Calculated properties

## AlN (aluminum nitride), Al-on-N antisite, charge +1, spin 3/2, about C3v symmetry, nucleus: N with 4 Al at 1.88 to 1.89 Å, 2.95 Å from the atom with the most spin, mean of 3 alike
DD-PBE0 on HSE06 geometries results
isotropic ¹⁴N hyperfine coupling a: 8.78 MHz
axial ¹⁴N hyperfine coupling b (A∥ = a + 2b): 1.47 MHz
quadrupole coupling eQVzz/h of ¹⁴N: 0.40 MHz
net spin on the atom (in its Voronoi cell): 0.094 electrons

## β-silicon nitride in P6₃/m, Pt at the Si position, charge -3, spin 1/2, about C1 symmetry, nucleus: N with 2 Si at 1.64 to 1.67 Å and 1 Pt at 2.00 Å, 2.0 Å from the atom with the most spin
DD-PBE0 on HSE06 geometries results
isotropic ¹⁴N hyperfine coupling a: 2.75 MHz
axial ¹⁴N hyperfine coupling b (A∥ = a + 2b): 1.70 MHz
quadrupole coupling eQVzz/h of ¹⁴N: -1.89 MHz
net spin on the atom (in its Voronoi cell): 0.033 electrons

## Si₂N₂O (disilicon dinitride oxide) in Cmc2₁, defect pair of a N-on-O antisite and an interstitial H atom, charge -1, spin 1/2, about Cs symmetry, nucleus: N with 3 Si at 1.70 to 1.77 Å, 1.77 Å from the atom with the most spin, mean of 2 alike
DD-PBE0 on HSE06 geometries results
remark: this charge is never the stable one
isotropic ¹⁴N hyperfine coupling a: 22.2 MHz
axial ¹⁴N hyperfine coupling b (A∥ = a + 2b): 1.25 MHz
quadrupole coupling eQVzz/h of ¹⁴N: -2.32 MHz
net spin on the atom (in its Voronoi cell): 0.051 electrons

## GaN (gallium nitride), defect pair of a vacant Ga site and a vacant N site, charge +1, spin 1/2, about C1 symmetry, nucleus: N with 3 Ga at 1.85 to 1.87 Å, 3.45 Å from the atom with the most spin, mean of 2 alike
DD-PBE0 on HSE06 geometries results
isotropic ¹⁴N hyperfine coupling a: 4.55 MHz
axial ¹⁴N hyperfine coupling b (A∥ = a + 2b): 2.04 MHz
quadrupole coupling eQVzz/h of ¹⁴N: -1.87 MHz
net spin on the atom (in its Voronoi cell): 0.038 electrons